According to PBE0-D3(BJ), the gas-phase reaction PbH → Pb + H (remark: spin-orbit coupling is treated only roughly) has a Pb-H distance to the leaving ligand in the reactant of 1.845 Å, a total Wiberg-Mayer bond order to the leaving ligand of 0.98, a relaxed force constant of the bond that breaks of 153 N/m, a Bader charge on the leaving ligand in the reactant of -0.38 e and an electronic dissociation energy to unrelaxed fragments of 237 kJ/mol.